Computed values

bixbyite In2O3, Mg–Ti complex (MgIn–TiIn), charge 0, on the In site with 6 O at 2.18 Å and the In site with 6 O at 2.13 to 2.23 Å, atom: Mg with 6 O at 2.10 to 2.35 Å, part of the defect
functional: DFT (r2SCAN)
ground-state Bader charge of Mg: 1.70 e

Mg_i in amorphous ZrSiO4, defect charge +2, ensemble average over cells
functional: DFT (r2SCAN)
remark: a learned potential made the glass
Bader charge of Mg at the migration saddle point: 1.76 e
total spin magnetic moment at the top of the migration barrier: 0.0 μB
nearest-neighbor distance of Mg at the transition state of migration: 1.94 angstrom
network deformation energy of the glass in the activated state of the diffusion hop: 2.50 eV

ZrSi2 (space group Cmcm), Mg migration by the vacancy mechanism, on Si's site, paired with a vacancy of Si, axes c < a < b
functional: DFT (r2SCAN)
Bader charge on Mg in the most stable configuration: 1.50 e
m_Mg, lowest-energy state: 0 μB
ground-state relaxation volume: 0.9 Å^3
nearest magnesium-silicon separation in the lowest-energy state: 2.66 angstrom
nearest magnesium-zirconium separation in the lowest-energy state: 2.92 angstrom

Mg at an Ru site in a-Ru80P20, averaged over sites
functional: DFT (r2SCAN)
remark: a learned potential made the glass
QB(Mg): 1.60 e
V_Bader(Mg): 5.0 Å^3
local moment on the Mg atom: 0 μB
first-neighbour distance of the Mg atom: 2.56 angstrom

ScAl (space group #221), substitutional Mg on the Al site (MgAl)
functional: DFT (r2SCAN)
net Bader charge of magnesium: 1.34 e
atomic magnetic moment of magnesium: 0 μB
relaxation volume: 6.1 Å^3
nearest Mg–Sc separation: 2.96 angstrom
nearest Mg–Al separation: 3.32 angstrom

interstitial Mg in borosilicate glass at 4 B : 15 Si, defect charge +2, ensemble average over cells
functional: DFT (r2SCAN)
remark: the glass is a bond-switching model
Bader charge of Mg at the migration saddle point: 1.77 e
total spin magnetic moment at the top of the migration barrier: 0.0 μB
nearest-neighbor distance of Mg at the transition state of migration: 1.96 angstrom
network deformation energy of the glass in the activated state of the diffusion hop: 2.29 eV

IrO2 (space group #136), Mg hopping between interstitial positions
functional: DFT (r2SCAN)
remark: a structure wasn't relaxed in its final electronic state
Bader charge on Mg at the saddle point: 1.72 e
m_Mg at the TS: 0 μB
transition-state relaxation volume: 11.0 Å^3
nearest magnesium-oxygen distance at the transition state: 1.92 angstrom

bare MgO(100), surface Mg atom (bonded to 5 O, and to F of the adsorbate; level with the adsorbate-free surface's top heavy atom) beside intact adsorbed XeF2, coverage 0.71 per nm²
functional: r²SCAN on r²SCAN+rVV10 geometries
remark: at best metastable, as a reacted form is lower
ground-state Bader charge of Mg: 1.69 e
Mg Bader charge (core-hole state, incl. hole charge): 2.30 e